Computed values

| Formula | Space group | Method | Remark | Enthalpy of mixing ΔH_mix with respect to pure P63/mmc magnesium and P63/mmc lithium [meV per atom] |
|---|---|---|---|---|
| LiMg7 | No. 187 | GGA-PBE | doubtful | -15.48 |